First-principles data

PBEsol+DMFT at 600 K run on rock-salt MnO (Fm-3m), double counting: following, kelvin: 600 finished: relative DMFT spectral weight of the magnetic ions at the poorer gap edge (taken as 0 for no gap or a gap set by a wide band) = 0.0 %
r²SCAN run on rhombohedral CaAu2Al (R-3m, no. 166) finished: theoretical VBM–CBM gap = 0.00 eV
GW (G0W0 from r²SCAN) run on monoclinic K3HS2O8 (C2/c, no. 15) finished: theoretical VBM–CBM gap = 9.47 eV
r²SCAN+U run on tetragonal Ba2Eu2Sb2O (I4/mmm, no. 139) finished: energy of the trivalent state relative to the divalent state = 1.26 eV per ion, divalent-to-trivalent volume collapse = 5.7 %